Cu₄GeHg₂O₈Sn (Amm2) by rMGGAC => calculated E_gap 0.00 eV
RbAuF6 (R-3), +1% biaxial strain in the (0001) plane by DD-RSH-CAM => calculated E_gap 8.65 eV